First-principles data

According to transition-state theory on HSE06-D3(BJ)//r2SCAN+rVV10, the reaction HfCl4 → HfCl3* + Cl* at a full inhibitor layer of FC6H4NH2 (bound by FC6H4NH2 + OH* → C6H5NF* + H2O; 3.3 per nm²), less one molecule per cell, on a-HfO2 (6.7 OH/nm²) (1.19 nm² cell, gas at 10 Pa) (remark: not checked against measurements; one patch of a glass that a learned potential made; with estimated vibrations) has a log10 of the rate constant of the reaction from the adsorbed state in s⁻¹ (250 °C) of 0.8.

At the transition-state theory on rev-vdW-DF2//r2SCAN+rVV10 level, the reaction O-[C3H9Si]* + Co(iPr-amd)2 → O-Co(iPr-amd)* + [C3H9Si]iPr-amd (Co(iPr-amd)2 = bis(N,N'-diisopropylacetamidinato)cobalt) at a full inhibitor layer of (dimethylamino)trimethylsilane (bound by SiMe3(NMe2) + H* → SiC3H9* + C2H7N; 0.7 per nm²) on methylated amorphous SiO2 with 2.8 Si-CH3/nm² and 1.4 OH/nm² (model of SiOCH) (1.45 nm² cell, gas at 10 Pa) (remark: not checked against measurements; one patch of a glass that a learned potential made; the slab may have a lower form; with estimated vibrations) shows a log10 of the rate constant of the reaction from the adsorbed state in s⁻¹ (250 °C) of -11.7.

According to transition-state theory on optB88-vdW//r2SCAN+rVV10, the reaction [C5H7O2]* + MoOCl4 → Cl* + [C5H7O2]MoOCl3* at a full inhibitor layer of acetylacetone (enol) (bound by Hacac → C5H7O2* + ½ H2; 2.7 per nm²) on W(110) (clean surface) (1.48 nm² cell, gas at 10 Pa) (remark: not checked against measurements; each molecule is taken to wait as the bound ion; from a constrained structure, not a true saddle; other bonds change too; the adsorbed precursor is ionized, so this holds only at about one per cell; the top may be a constrained point on the way into the layer; with estimated vibrations) has a log10 of the rate constant of the reaction from the adsorbed state in s⁻¹ (400 °C) of 4.8.